Formula  Symmetry  System  Theory  Remark  Result
Al2GeO5(001)  Cmcm  9.4 Å film  DFT (PBEsol)  -  surface energy σ 1.40 J/m2
La3Ir  Pnma  (100) surface, 11.0 Å film  HSEsol+SOC  -  work function 2.91 eV
VWSn  I4/mmm  -  DFT (PBEsol)  -  N(E) within ~0.2 eV of E_F 0.952 states/eV per atom
BaRuIrGe2  I-4m2  neutral Ge-site vacancy, 25-atom cell, from the pure elements  HSE06 hybrid DFT  doubtful: it includes the strain energy of another functional's geometry  energy of formation 4.21 eV
Sc2Au4ZnGa(11-20)  R-3m  11.5 Å film  HSE06 hybrid DFT  -  N(E) within ~0.2 eV of E_F 0.409 states/eV per atom
Ba2VN3  Cmcm  neutral N vacancy (5-fold site), 36-atom cell  r2SCAN-L  doubtful: the moment doesn't fit the electron count, so bands are partly filled on this k-mesh  total spin moment per cell 0.828 Bohr magnetons; maximum local spin moment 0.174 Bohr magnetons
Sn3Se4  C2/m  (110) surface, 7.6 Å film  MS-B86bl  -  electron affinity (EA) 4.37 eV
Cd2Zn5Te7  P1  Cu substituting for Zn (site 2 of 5), 1 in 10  r2SCAN+D3(BJ)-ATM+SOC  -  calculated maximum gap around the Fermi energy 1.189 eV; calculated E_gap (HOMO-LUMO) 0.000 eV